| crystal | symmetry | theory | result |
|---|---|---|---|
| K2UBr6 | Fm-3m | PBEsol | atomic volume 34.6 Å³ per atom |
| Fe3Mo5 | Cmmm, no. 65 | TASK | net spin moment 0.87 Bohr magnetons per atom |